Computed values

When the band of the Si-O stretch of OH bonded to Hf and Si (one mode per cell) at the reacting site after the step O-HfI3* + H2O → O-HfI2(OH)* + HI (earlier: HfI4 binds at O-H and loses I as HI) on α-cristobalite SiO₂(101) surface with 4.9 single silanol groups per nm² (supercell cross-section 1.6 nm²) is calculated with rev-vdW-DF2 (remark: such values missed their lab check in r2SCAN+rVV10; the product may have lower forms; less sure, as it couples to atoms that were held), the ω_harm is 791 cm-1.